{"compound": "bond scission in Ta(NH)Br* to give TaBr* and NH* on the N-terminated ε-TaN(101̄1) slab", "method": "rev-vdW-DF2", "remark": "the saddle has no imaginary mode on a rigid slab", "TS Ta···N distance (bond cleavage) [Å]": 3.22, "Bader charge on the adsorbate in the transition state (net) [e]": -0.34, "zero-point energy contribution to the forward activation barrier [eV]": -0.02}